Computed values

With ωB97X-D3(BJ), we obtain for the reactant complex of the gas-phase protolysis Rh(C2H4)2(acac) + PH3 → Rh(C2H4)2(PH2) + Hacac (singlet; Hacac: acetylacetone (enol), acac: acetylacetonate) a Rh-O bond length (bond that breaks during the reaction) of 2.06 Å, a Rh–O Mayer BO (bond cleaved in the reaction) of 0.76, a H-P bond length (bond that breaks during the reaction) of 1.41 Å, a H–P Mayer BO (bond cleaved in the reaction) of 0.94, a r(Rh–P) for the bond made in the reaction of 2.18 Å and a Rh-P Mayer bond order (bond formed by the reaction) of 0.95.